| crystal | space group | system | functional | thermopower S with 1e+18 carriers/cm³ at 600 K [μV/K] | thermopower S with 1e+19 carriers/cm³ at 600 K [μV/K] | thermopower S with 1e+20 carriers/cm³ at 600 K [μV/K] | thermopower S with 1e+21 carriers/cm³ at 600 K [μV/K] |
|---|---|---|---|---|---|---|---|
| ScSnNbO6 | P42nm | electrons | HSE06+SOC | -620 | -423 | -232 | -88 |